Calculated properties

RhCo3Ni2Ga6 (I4/mmm), +3% biaxial strain in the (110) plane
functional: r2SCAN
net magnetization: 0.28 μB per atom

TlSbTe2 (R3m)
functional: HSE06
computed bandgap: 0.61 eV

MgZn6S7 (R3m)
functional: PBEsol
atomic volume: 19.7 Å3/atom

KNbN2 (Fd-3m)
functional: PBEsol
me*: 0.45 m_e

Y2ZrC3 (P-3m1)
functional: HSE06
computed bandgap: 0.00 eV

CoRu2 (Cmcm), in the CoNi2 lattice
functional: r2SCAN
θD from the mean sound velocity: 694.0 K

MnCu2Ga (F-43m)
functional: WC
net magnetization: 0.84 μB per atom

Ge2SiN4 (I-42d), -1% [001] uniaxial strain
functional: evGW0@PBEsol
computed min. direct gap: 4.645 eV
optical transition energy (median): 10.98 eV